Computed values

With SCAN, we obtain for Zr3GeO8 (P2/m) an electron effective mass of 0.60 m_e. Calculations on TiSiC2 (P3m1) (+2.4% biaxial strain in the (0001) plane, other dimensions held) with PBE (remark: doubtful) yield an electron effective mass of 0.32 m_e. With LDA, we obtain for InGa2Al2P5 (indium gallium aluminum phosphide) (Cm) (remark: doubtful) an electron effective mass of 0.35 m_e. Calculations on Ca2ZnO2Cl2 (I4/mmm) (at 15 GPa) with r2SCAN yield an electron effective mass of 0.52 m_e. Calculations on Mo2SSe2Te (P3m1) (-0.75% biaxial strain in the (0001) plane) with PBEsol yield an electron effective mass of 0.53 m_e. Calculations on germanium tetrafluoride (GeF4) (I4/mmm) (at 2 GPa) with MS2 yield an electron effective mass of 0.62 m_e. Calculations on InGaO3 (indium gallium oxide) (R-3) (at 16 GPa) with GLLB-SC yield an electron effective mass of 0.27 m_e. Calculations on ordered In0.5Ga0.5S (P-6m2) with LDA yield an electron effective mass of 0.15 m_e. Calculations on ordered Ge0.5Si0.5O2 (Fmmm) (at 12 GPa) with GLLB-SC yield an electron effective mass of 0.64 m_e. Calculations on perovskite YGaO3 with r2SCAN+rVV10 yield an electron effective mass of 0.47 m_e. Calculations on YAl5N6 (yttrium aluminum nitride) (P-3m1) (on the lattice of YGa5N6) with PBEsol yield an electron effective mass of 0.57 m_e. Calculations on BaPbZr2O6 (Pmm2) with r2SCAN yield an electron effective mass of 0.70 m_e.